DFT results

## ZrPt6Cu (P4/mmm), under 8 GPa
optPBE-vdW results
density of states within about 0.2 eV of the Fermi energy: 0.837 states/eV per atom

## Ba2HfOS3 (Immm), ε_biax = -0.5% in the (001) plane
HSE06 results
calculated E_gap: 2.59 eV